According to revTPSS, VRuIr2O8 (space group Immm) (remark: doubtful: it includes the strain energy of another functional's geometry) has a formation energy from the elements of -1.15 eV atom⁻¹.

At the optB88-vdW level, PdGeS3 (space group C2/m) shows a formation energy from the elements of -0.50 eV atom⁻¹.

According to r2SCAN+SOC, MgZrZn (space group P4/nmm) has a formation energy from the elements of -0.14 eV atom⁻¹.

According to GGA-PBEsol, Ti3Zn2In (space group Cmmm) has a formation energy from the elements of -0.21 eV atom⁻¹.

According to GGA-PBEsol, WGe3O8 (space group Immm) has a formation energy from the elements of -1.76 eV atom⁻¹.

According to GGA-PBEsol, Cs2MoO2S2 (space group C2/c) has a formation energy from the elements of -1.59 eV atom⁻¹.

According to rMS-RPBEl, TlAu2Sb (space group Pm) has a formation energy from the elements of -0.04 eV atom⁻¹.

According to LDA, ZrTaIr6 (space group P4/mmm) (remark: doubtful: it includes the strain energy of another functional's geometry) has a formation energy from the elements of -0.71 eV atom⁻¹.

At the optB88-vdW level, Ti2Zn3Ga (space group Pmm2) (remark: doubtful: it includes the strain energy of another functional's geometry) shows a formation energy from the elements of -0.25 eV atom⁻¹.

At the MS1 level, ordered SbSe1.5S0.5 (space group Cm) (remark: doubtful: it includes the strain energy of another functional's geometry) shows a formation energy from the elements of -0.17 eV atom⁻¹.

According to HSE, Ag2GeTe2Se (space group Cmc21) has a formation energy from the elements of -0.18 eV atom⁻¹.

At the LDA level, Ba2AlTaO6 (space group Fm-3m) (remark: doubtful: it includes the strain energy of another functional's geometry) shows a formation energy from the elements of -3.57 eV atom⁻¹.

At the rev-vdW-DF2 level, SnGe2Te3 (space group Cm) shows a formation energy from the elements of -0.23 eV atom⁻¹.

At the HSE level, Au4In3 (space group I4/mmm) shows a formation energy from the elements of -0.16 eV atom⁻¹.

At the r²SCAN level, Zr4NiRu (space group I422) shows a formation energy from the elements of -0.35 eV atom⁻¹.

At the HSE level, Nb5W (space group C2/m) shows a formation energy from the elements of -0.01 eV atom⁻¹.

At the MACE-MPA-0 (machine-learned potential) level, Ag2CaSiTe4 (space group I-42m) shows a formation energy from the elements of -0.46 eV atom⁻¹.

At the GGA-PBEsol level, KAgCdSeS (space group P-1) shows a formation energy from the elements of -0.64 eV atom⁻¹.

At the MACE-MPA-0 (machine-learned potential) level, CaRhAlSi2 (space group I-4m2) shows a formation energy from the elements of -0.68 eV atom⁻¹.

At the HSE level, CoGaGe (space group F-43m) (remark: doubtful: it includes the strain energy of another functional's geometry) shows a formation energy from the elements of 0.02 eV atom⁻¹.

At the WC level, Zn2Sn3O8 (space group C2/m) shows a formation energy from the elements of -1.54 eV atom⁻¹.

According to GGA-PBEsol, PdRh2Ga3 (space group P4/mmm) has a formation energy from the elements of -0.66 eV atom⁻¹.

According to LAK, ordered Rb0.5Na0.5CuSe (space group P-3m1) (remark: doubtful: it includes the strain energy of another functional's geometry) has a formation energy from the elements of -0.79 eV atom⁻¹.

According to HSE, Ca3ZnO (space group Pm-3m) has a formation energy from the elements of -1.20 eV atom⁻¹.

At the GGA-PBEsol level, RhNiCu (space group P4mm) shows a formation energy from the elements of 0.11 eV atom⁻¹.

According to PET-OMat-S (machine-learned potential), WCu (space group P-1) has a formation energy from the elements of 0.38 eV atom⁻¹.

According to GGA-PBEsol, LaPdAl (space group P-6m2) has a formation energy from the elements of -0.69 eV atom⁻¹.

According to r²SCAN, SrCd2PtPb (space group I4mm) has a formation energy from the elements of -0.48 eV atom⁻¹.

According to PET-OMat-S (machine-learned potential), Ti5WZn2 (space group I4/mmm) has a formation energy from the elements of -0.11 eV atom⁻¹.

According to HSE, SrIrRhS6 (space group P312) has a formation energy from the elements of -0.52 eV atom⁻¹.

According to r²SCAN, Rb5LiO6 (space group Imm2) has a formation energy from the elements of -1.20 eV atom⁻¹.

According to r²SCAN, AuPt2Zn (space group I-4m2) has a formation energy from the elements of -0.21 eV atom⁻¹.